First-principles data

| compound | method | remark | result |
|---|---|---|---|
| single Ti atom adsorbed on clean AlN(10-10) | rev-vdW-DF2 | the same calculation in r2SCAN+rVV10 missed its lab check on barriers; the adatom is metastable, as it's lower once it enters or rearranges the surface; assumes that the spin changes freely along the path | hopping diffusion barrier E_hop along the lowest-barrier direction 0.827 eV; Ed (hopping, second easiest direction) 2.625 eV |
| lone Al ad-atom on Ta(110) | r²SCAN+rVV10 | this method missed its lab check on barriers | hopping diffusion barrier E_hop along the lowest-barrier direction 0.390 eV |
| isolated Co adatom on 2 ML of pseudomorphic Co on Cu(111) | RPBE | not checked against measurements; the added element's arrangement is assumed | hopping diffusion barrier E_hop along the lowest-barrier direction 0.100 eV |
| single Ru adatom on 2 ML pseudomorphic Pd/Ru(0001) | RPBE | not checked against measurements; the added element's arrangement is assumed | hopping diffusion barrier E_hop along the lowest-barrier direction 0.074 eV |